LiCuAl2 in Fm-3m, pair: Al Li by a learned potential → ML-potential energy change for the most favourable interchange of two atoms (ML-relaxed cells, not DFT-relaxed) 0.84 eV, lowest alternative site-ordering energy with the crystal as zero, by MLIP on cells optimised with the MLIP and not DFT (smallest cells, or any cell when clearly below zero) 89 meV atom⁻¹